Computed values

Within PBEsol+DMFT, the (100) surface of Fe5Ga (space group C2/m) (10.4 Å film) is found to have a largest screened d-shell local moment in the paramagnetic phase of 2.602 μB and a largest instantaneous d-shell moment m$_{inst}$ of 2.794 μB.
Within DFT (r2SCAN), a (010) slab of orthorhombic Ti$_{6}$RuCu$_{5}$ (space group Cmm2) (slab thickness = 13.1 Å) is found to have a D(E) averaged from about 0.2 eV below to about 0.2 eV above E$_{F}$ of 0.780 states/eV per atom.
Within PBEsol+U, beta-LiVPO$_{5}$ is found to have a calculated gap between the highest occupied and lowest unoccupied levels of 1.607 eV.
Within hybrid DFT (HSE06), monoclinic Cs$_{2}$PbSn$_{2}$Te$_{4}$ (space group C2/m) is found to have an a-axis lattice constant of 18.98 Å, a b-axis length of 4.488 Å, a c-axis lattice parameter of 9.696 Å, a density ρ of 5.518 g/cm3, a mean nearest-neighbour distance of 3.132 Å and a lattice parameter β (conventional cell) of 117.2 deg.
Tl5BiSe4 (space group C2/m) was studied in DFT-LDA, where its calculated E$_{g}$^dir equals 0.486 eV.
Substitutional Zr on the Co site in cubic MnCo$_{2}$Al (space group Fm$\bar{3}$m) (1 out of 16) was studied in DFT (r2SCAN), where its a-axis lattice constant equals 5.765 Å, its average distance from the dopant site to its 8 nearest neighbors equals 2.672 Å and its atomic volume change ΔΩ/Ω$_{0}$ equals 5.603 %.
Within SevenNet-l3i5 (machine-learned potential), orthorhombic Bi$_{3}$AsSe$_{3}$O$_{4}$ (space group Amm2) (remark: doubtful: the cell and its end members may not have kept one structure) is found to have a mixing energy relative to Bi$_{4}$Se$_{3}$O$_{4}$ and As$_{4}$Se$_{3}$O$_{4}$ in the Amm2 structure of -1.806 meV/atom.
The (0001) surface of hexagonal Gd2O3 (space group P-3m1) (5.8 Å film) was studied in DFT (r2SCAN), where its magnetic moment equals 2.80 μB/atom.